compound	case	method	remark	result
non-crystalline Zr23.3Ti10O66.7	-	r2SCAN+rVV10	a learned potential made the glass	Cahill-Pohl minimum thermal conductivity at 300 K 1.1 W/(m K); Cahill-Pohl minimum thermal conductivity at high temperature 1.4 W/(m K); longitudinal speed of sound 6.37 km/s; transverse speed of sound 3.27 km/s
amorphous Si36N35C29 at 2.756 g/cm³	-	r2SCAN+rVV10	a learned potential made the glass	pressure -3.2 GPa
amorphous Al71Si29 oxide	-	DFT-r2SCAN	a learned potential made the glass	static dielectric constant 7.506
amorphous Ta84Si16 oxide	-	r2SCAN+rVV10	a learned potential made the glass	harmonic heat capacity (500 K) 0.378 J/(g K); harmonic heat capacity (600 K) 0.393 J/(g K)
non-crystalline In33Zn8.8O58.2	-	r2SCAN+rVV10	a learned potential made the glass	electronic dielectric constant 4.58; static dielectric constant 15.1
a-Fe4Co3B3	-	DFT-r2SCAN	a learned potential made the glass; this method failed its lab check	vibrational thermal conductivity at 300 K 0.91 W/(m K)
non-crystalline germanium-selenium-sulfur (47 at.% Ge, 21 at.% Se and 32 at.% S)	-	r2SCAN+rVV10	a learned potential made the glass	density 3.99 g/cm³
non-crystalline Si18.2K9.1P9.1O63.6	-	r2SCAN+rVV10	a learned potential made the glass	Cahill-Pohl minimum thermal conductivity at 300 K 0.77 W/(m K); Cahill-Pohl minimum thermal conductivity at high temperature 0.83 W/(m K); longitudinal speed of sound 4.21 km/s; transverse speed of sound 2.52 km/s
non-crystalline ZrO2	Zn on the Zr site (ZnZr)	DFT-HSE06	this method failed its lab check; a learned potential made the glass	standard deviation over sites of the transition level above valence band (0/-1) 0.27 eV; standard deviation over sites of the transition level above valence band (-1/-2) 0.28 eV; standard deviation over sites of the transition level above valence band (0/-2) 0.24 eV
non-crystalline Al32La8O60	-	r2SCAN+rVV10	a learned potential made the glass	density 3.95 g/cm³
amorphous Ge28Sn6Te45Se21	-	r2SCAN+rVV10	a learned potential made the glass	harmonic heat capacity (500 K) 0.243 J/(g K); harmonic heat capacity (600 K) 0.244 J/(g K)
non-crystalline Ge3SbSe6	-	r2SCAN+rVV10	a learned potential made the glass	mean Born charge (Ge) 2.40 e; mean Born charge (Sb) 2.86 e; mean Born charge (Se) -1.64 e